First-principles data

Cs6SrCl8 (space group R-3) by r2SCAN+rVV10 shifted to the HSE06 gap -> lowest photon energy with direct absorption coefficient α_dir ≥ 1 μm⁻¹ 6.18 eV, calculated absorption threshold measured from the band-gap energy 0.08 eV, lowest photon energy with direct absorption coefficient α_dir ≥ 10 μm⁻¹ 6.75 eV, linear absorption coefficient (direct transitions, 589 nm) 0.00 per μm, ideal solar cell efficiency for a 0.5 μm thick absorber with direct absorption only 0.0 %
monoclinic Cs₃ScF₆ (space group P2₁/c, #14) by r2SCAN shifted to the HSE06 gap -> lowest photon energy with direct absorption coefficient α_dir ≥ 1 μm⁻¹ 8.76 eV, calculated absorption threshold measured from the band-gap energy 0.27 eV, lowest photon energy with direct absorption coefficient α_dir ≥ 10 μm⁻¹ 9.20 eV, linear absorption coefficient (direct transitions, 589 nm) 0.00 per μm, ideal solar cell efficiency for a 0.5 μm thick absorber with direct absorption only 0.0 %
triclinic C₂₄H₃₄O₂S₂ (space group P1̄, #2) by r2SCAN+rVV10 shifted to the HSE06 gap -> lowest photon energy with direct absorption coefficient α_dir ≥ 1 μm⁻¹ 3.86 eV, calculated absorption threshold measured from the band-gap energy 0.07 eV, lowest photon energy with direct absorption coefficient α_dir ≥ 10 μm⁻¹ 3.91 eV, linear absorption coefficient (direct transitions, 589 nm) 0.00 per μm, ideal solar cell efficiency for a 0.5 μm thick absorber with direct absorption only 0.1 %
monoclinic Ba₂PbNpO₆ (space group C2/m, #12) by r2SCAN shifted to the HSE06 gap -> lowest photon energy with direct absorption coefficient α_dir ≥ 1 μm⁻¹ 3.18 eV, calculated absorption threshold measured from the band-gap energy 0.20 eV, lowest photon energy with direct absorption coefficient α_dir ≥ 10 μm⁻¹ 3.29 eV, linear absorption coefficient (direct transitions, 589 nm) 0.00 per μm, ideal solar cell efficiency for a 0.5 μm thick absorber with direct absorption only 2.9 %
triclinic CoAuF₆ (space group P1̄, #2) by r2SCAN+U+rVV10 shifted to the HSE06 gap -> lowest photon energy with direct absorption coefficient α_dir ≥ 1 μm⁻¹ 3.65 eV, calculated absorption threshold measured from the band-gap energy 0.31 eV, lowest photon energy with direct absorption coefficient α_dir ≥ 10 μm⁻¹ 3.91 eV, linear absorption coefficient (direct transitions, 589 nm) 0.00 per μm, ideal solar cell efficiency for a 0.5 μm thick absorber with direct absorption only 0.8 %
orthorhombic MnWO₃Cl₂ (space group Cmcm, #63) by r2SCAN+U shifted to the HSE06 gap -> lowest photon energy with direct absorption coefficient α_dir ≥ 1 μm⁻¹ 3.41 eV, calculated absorption threshold measured from the band-gap energy 0.06 eV, lowest photon energy with direct absorption coefficient α_dir ≥ 10 μm⁻¹ 4.09 eV, linear absorption coefficient (direct transitions, 589 nm) 0.00 per μm, ideal solar cell efficiency for a 0.5 μm thick absorber with direct absorption only 1.5 %
monoclinic Fr₂PbF₈ (space group C2/m, #12) by r2SCAN shifted to the HSE06 gap -> lowest photon energy with direct absorption coefficient α_dir ≥ 1 μm⁻¹ 6.84 eV, calculated absorption threshold measured from the band-gap energy 1.80 eV, lowest photon energy with direct absorption coefficient α_dir ≥ 10 μm⁻¹ 7.10 eV, linear absorption coefficient (direct transitions, 589 nm) 0.00 per μm, ideal solar cell efficiency for a 0.5 μm thick absorber with direct absorption only 0.0 %
monoclinic H₂BOF₃ (space group P2₁/c, #14) by r2SCAN+rVV10 shifted to the HSE06 gap -> lowest photon energy with direct absorption coefficient α_dir ≥ 1 μm⁻¹ 10.81 eV, calculated absorption threshold measured from the band-gap energy 0.41 eV, lowest photon energy with direct absorption coefficient α_dir ≥ 10 μm⁻¹ 11.46 eV, linear absorption coefficient (direct transitions, 589 nm) 0.00 per μm, ideal solar cell efficiency for a 0.5 μm thick absorber with direct absorption only 0.0 %